DFT results

Within rev-vdW-DF2, surface-bound CO on silicon-terminated NbSi₂(101̄2) is found to have a shortest C–Nb bond length between adsorbate and surface of 2.13 Å and a length of the C–O bond in the adsorbed state of 1.16 Å.